MnP-type WP (Pnma), (100) surface, 8.5 Å film
functional: GGA-PBEsol
density of states within about 0.2 eV of the Fermi level: 0.534 states/eV per atom

NbMnP (Pnma), (010) surface, 5.4 Å film
functional: GGA-PBEsol
density of states within about 0.2 eV of the Fermi level: 0.978 states/eV per atom
spin polarisation near the Fermi level: -12.28 %
largest spin moment on one atom: 2.686 μB

Pt2Mo-type VNi2 (Immm), (110) surface, 10.2 Å film
functional: DFT-LDA
density of states within about 0.2 eV of the Fermi level: 0.875 states/eV per atom

face-centered cubic Rh
functional: GGA-PBEsol
density of states within about 0.2 eV of the Fermi level: 1.267 states/eV per atom
mean Fermi velocity: 6.208 10⁵ m/s